Ba2Sr(PO4)2 (R3m) was studied in r2SCAN+rVV10, where its magnetization M equals 0.00 μ_B/atom.